DFT results

[HSEsol] tetragonal RbAuI3 in I4/mmm: formation energy = -0.73 eV/atom
[r2SCAN+U] Fe4F13 in C2/m: formation energy = -2.42 eV/atom
[r²SCAN] LiMn2O3(OH)3 in Cm: formation energy = -1.71 eV/atom
[r²SCAN] tetragonal KTlLaNbO5 in P4/nmm: formation energy = -2.67 eV/atom
[r2SCAN+U] monoclinic Ca2CrReO6 in P21/c: formation energy = -2.65 eV/atom
[GGA-PBE] HfCo2Si2 in I4/mmm: formation energy = -0.75 eV/atom
[GGA-PBE] hexagonal Y3RuAl3Ge2 in P-62m: formation energy = -0.80 eV/atom
[r²SCAN] monoclinic Li4EuNbN4 in P2/m: formation energy = -0.91 eV/atom